[r2SCAN+rVV10] Hg7Tl2 (P-31m): volume = 26.0 Å³/atom
[DFT-HSE06] La2Ta2(PO4)4(SO4)(SeO4) (P1): volume = 16.1 Å³/atom